Simulation summary

Compound; Symmetry; Theory; Bulk modulus K [GPa]
Li2Al2W3TeO16; P1; r2SCAN; 148
CaCu3Al2; Cmmm; r2SCAN; 94
Mg6Zn11As2Te14; Fmm2; r2SCAN; 43
Ta5C4N; I4/m; r2SCAN; 331
Cd14GeTe16; P1; r2SCAN+rVV10; 38
V3O4; P1; r2SCAN+U; 150
Ba3Al12S20; P21; r2SCAN; 33
LuHf2Re6; R-3m; r2SCAN; 259
Fr2O; Pnma; r2SCAN+rVV10; 20
RbAu(OH)4; Amm2; r2SCAN; 30
Pt2Si3; P-6m2; r2SCAN; 155
Zr25Pd3Ge12; P63/mcm; r2SCAN; 126